DFT results

r²SCAN gives NaTbO2 (I41/amd) an average volume of sodium atoms by Bader partitioning of 8.1 Å^3, an average volume of terbium atoms by Bader partitioning of 14.2 Å^3 and an average volume of oxygen atoms by Bader partitioning of 16.4 Å^3.